{"compound": "interstitial H in a stack of amorphous Al2O3 between Ru(0001) electrodes", "system": "3.4 Å from the electrode's outer plane at interface 1, in the amorphous Al2O3, 10.5×10¹³ per cm²", "method": "LAK", "remark": "one site in one model; only its sign was checked against measurements", "ΔΦ_e, positive for increasing effective work function [eV]": -1.02}
{"compound": "Si on Ti's site in a stack of amorphous Al2O3 between TiN(001) electrodes with 5.2 more O per nm²", "system": "1.0 angstrom from the electrode's outer atomic plane at interface no. 1, bonding partners 5 N and 1 O, 8.6×10¹³ per square centimetre", "method": "HSE06", "remark": "one site in one model; the defect moves or rebonds away from this site; another form of the defect shifts it differently; only its sign was checked against measurements", "ΔΦ_e, positive for increasing effective work function [eV]": -0.26}